First-principles data

Formula, Space group, Case, Method, Remark, Result
niobium nitride NbN, P-6m2, "solute Ag atoms, element-rich limits at μi = μi(pure element) or where a vacancy formation energy reaches zero, other compounds neglected", PBEsol on r2SCAN geometries, "not checked against measurements; a lower, disordered structure isn't counted; this route is in doubt", "equilibrium interstitial diffusion activation energy Q in the Nb-rich limit, measured from its lowest-energy site 9.88 eV; equilibrium interstitial diffusion activation energy Q in the N-rich limit, measured from its lowest-energy site 12.54 eV"
molybdenum silicide Mo3Si, Pm-3n, "solute Ag atoms, element-rich limits at μi = μi(pure element) or where a vacancy formation energy reaches zero, other compounds neglected", r2SCAN, not checked against measurements, "equilibrium interstitial diffusion activation energy Q in the Mo-rich limit, measured from its lowest-energy site 7.90 eV; equilibrium interstitial diffusion activation energy Q in the Si-rich limit, measured from its lowest-energy site 6.64 eV"
NbSi2, P6222, "dissolved Ga, rich limits set by the pure elements or spontaneous vacancies, ignoring other compounds", r2SCAN, not checked against measurements, "equilibrium interstitial diffusion activation energy Q in the Nb-rich limit, measured from its lowest-energy site 4.57 eV; equilibrium interstitial diffusion activation energy Q in the Si-rich limit, measured from its lowest-energy site 3.77 eV"
ZrN, Fm-3m, "dissolved Re, rich limits set by the pure elements or spontaneous vacancies, ignoring other compounds", RPBE on r2SCAN geometries, not checked against measurements, "equilibrium interstitial diffusion activation energy Q in the Zr-rich limit, measured from its lowest-energy site 6.48 eV; equilibrium interstitial diffusion activation energy Q in the N-rich limit, measured from its lowest-energy site 8.45 eV"
iridium silicide IrSi, Pnma, "solute Cu atoms, element-rich limits at μi = μi(pure element) or where a vacancy formation energy reaches zero, other compounds neglected", optB86b-vdW on r2SCAN geometries, not checked against measurements, "equilibrium interstitial diffusion activation energy Q in the Ir-rich limit, measured from its lowest-energy site 1.96 eV; equilibrium interstitial diffusion activation energy Q in the Si-rich limit, measured from its lowest-energy site 3.26 eV"
Ta2C, P-3m1, "dissolved Re, rich limits set by the pure elements or spontaneous vacancies, ignoring other compounds", PBEsol on r2SCAN geometries, not checked against measurements, "equilibrium interstitial diffusion activation energy Q in the Ta-rich limit, measured from its lowest-energy site 8.84 eV; equilibrium interstitial diffusion activation energy Q in the C-rich limit, measured from its lowest-energy site 9.84 eV"
hafnium nitride HfN, Fm-3m, "solute Nb atoms, element-rich limits at μi = μi(pure element) or where a vacancy formation energy reaches zero, other compounds neglected", r2SCAN, not checked against measurements, "equilibrium interstitial diffusion activation energy Q in the Hf-rich limit, measured from its lowest-energy site 12.06 eV; equilibrium interstitial diffusion activation energy Q in the N-rich limit, measured from its lowest-energy site 12.94 eV"
vanadium nitride V2N, P-31m, "solute Mg atoms, element-rich limits at μi = μi(pure element) or where a vacancy formation energy reaches zero, other compounds neglected", r2SCAN, not checked against measurements, "equilibrium interstitial diffusion activation energy Q in the V-rich limit, measured from its lowest-energy site 6.20 eV; equilibrium interstitial diffusion activation energy Q in the N-rich limit, measured from its lowest-energy site 7.84 eV"
W, Pm-3n, solute Ag atoms, r2SCAN, this method missed its lab check, "Q_int (equilibrium, from the most stable site) 7.86 eV"
TaN, P-6m2, "dissolved Re, rich limits set by the pure elements or spontaneous vacancies, ignoring other compounds", PBEsol on r2SCAN geometries, not checked against measurements, "equilibrium interstitial diffusion activation energy Q in the Ta-rich limit, measured from its lowest-energy site 11.92 eV; equilibrium interstitial diffusion activation energy Q in the N-rich limit, measured from its lowest-energy site 14.59 eV"
molybdenum carbide MoC, P-6m2, "solute Os atoms, element-rich limits at μi = μi(pure element) or where a vacancy formation energy reaches zero, other compounds neglected", RPBE on r2SCAN geometries, not checked against measurements, "equilibrium interstitial diffusion activation energy Q in the Mo-rich limit, measured from its lowest-energy site 10.02 eV; equilibrium interstitial diffusion activation energy Q in the C-rich limit, measured from its lowest-energy site 10.39 eV"
zirconium boride ZrB2, P6/mmm, "solute Na atoms, element-rich limits at μi = μi(pure element) or where a vacancy formation energy reaches zero, other compounds neglected", optB86b-vdW on r2SCAN geometries, not checked against measurements; may not be converged with the cell's size; this route is in doubt, "equilibrium interstitial diffusion activation energy Q in the Zr-rich limit, measured from its lowest-energy site 7.85 eV; equilibrium interstitial diffusion activation energy Q in the B-rich limit, measured from its lowest-energy site 11.00 eV"
niobium nitride Nb2N, P-31m, "solute Ta atoms, element-rich limits at μi = μi(pure element) or where a vacancy formation energy reaches zero, other compounds neglected", r2SCAN, "not checked against measurements; a lower, disordered structure isn't counted; this route is in doubt", "equilibrium interstitial diffusion activation energy Q in the Nb-rich limit, measured from its lowest-energy site 8.56 eV; equilibrium interstitial diffusion activation energy Q in the N-rich limit, measured from its lowest-energy site 10.14 eV"
Ta4N5, I4/m, "dissolved Cd, rich limits set by the pure elements or spontaneous vacancies, ignoring other compounds", PBEsol on r2SCAN geometries, not checked against measurements; this route is in doubt, "equilibrium interstitial diffusion activation energy Q in the Ta-rich limit, measured from its lowest-energy site 5.47 eV; equilibrium interstitial diffusion activation energy Q in the N-rich limit, measured from its lowest-energy site 6.33 eV"
titanium nitride Ti2N, P42/mnm, "solute Sb atoms, element-rich limits at μi = μi(pure element) or where a vacancy formation energy reaches zero, other compounds neglected", r2SCAN, not checked against measurements, "equilibrium interstitial diffusion activation energy Q in the Ti-rich limit, measured from its lowest-energy site 2.16 eV; equilibrium interstitial diffusion activation energy Q in the N-rich limit, measured from its lowest-energy site 4.37 eV"
tantalum nitride Ta2N, P-31m, "solute V atoms, element-rich limits at μi = μi(pure element) or where a vacancy formation energy reaches zero, other compounds neglected", PBEsol on r2SCAN geometries, not checked against measurements, "equilibrium interstitial diffusion activation energy Q in the Ta-rich limit, measured from its lowest-energy site 6.99 eV; equilibrium interstitial diffusion activation energy Q in the N-rich limit, measured from its lowest-energy site 8.57 eV"